Computed values

crystal & case & method & remark & result \\
\hline
4H-SiC & Mg$_{C}$, 4H polytype, quasi-cubic (k) C site, charge +2, 2 unpaired electrons, Mg relaxed off the site, no free-carrier scattering, 1e20 defects/cm³, averaged over directions & PBEsol (partly with r²SCAN force constants) + T-matrix and Boltzmann transport & the same calculation in r2SCAN missed its lab check on dopants that give free carriers; leaves out scattering by the defect's spin or reorientation; may not be converged in the phonon mesh; from a small supercell, whose images affect the defect strongly & lattice thermal conductivity at 300 K (with only the defect's mass change) 386 W/(m K) \\
alpha-Al$_{2}$O$_{3}$ & Sr$_{Al}$, charge -1, Sr relaxed off the site, no free-carrier scattering, averaged over directions & HSE06 (partly with r²SCAN force constants) + T-matrix and Boltzmann transport & the same calculation in r2SCAN missed its lab check on dopants that give free carriers; the defect's scattering is probably a little low & lattice thermal conductivity at 300 K (1e17 defects/cm³) 37.3 W/(m K); lattice thermal conductivity at 300 K (1e18 defects/cm³) 37.1 W/(m K); lattice thermal conductivity at 300 K (1e19 defects/cm³) 35.2 W/(m K); lattice thermal conductivity at 300 K (1e20 defects/cm³) 26.5 W/(m K); lattice thermal conductivity at 300 K (1e21 defects/cm³) 12.9 W/(m K) \\